{"formula": "orthorhombic CuHgSeCl", "sg": "#55", "xc": "r2SCAN", "energy of formation [eV per atom]": -0.47}
{"formula": "rhombohedral GaGeO3", "sg": "#148", "xc": "r2SCAN", "energy of formation [eV per atom]": -1.43}
{"formula": "cubic Ag26HgF27", "sg": "#225", "xc": "HSE06", "energy of formation [eV per atom]": -1.06}
{"formula": "trigonal ZrNi3Ga2", "sg": "#164", "xc": "r2SCAN", "energy of formation [eV per atom]": -0.49}
{"formula": "trigonal Ge3TeSe2", "sg": "#164", "xc": "rev-vdW-DF2", "energy of formation [eV per atom]": -0.18}
{"formula": "orthorhombic MoCrAl2B2", "sg": "#38", "xc": "r2SCAN", "energy of formation [eV per atom]": -0.38}
{"formula": "rhombohedral YInTe2", "sg": "#160", "xc": "r²SCAN+rVV10", "energy of formation [eV per atom]": -1.12}
{"formula": "triclinic ordered MgSn0.5Ge0.5As0.0625P1.9375", "sg": "#1", "xc": "r²SCANh", "energy of formation [eV per atom]": -0.41}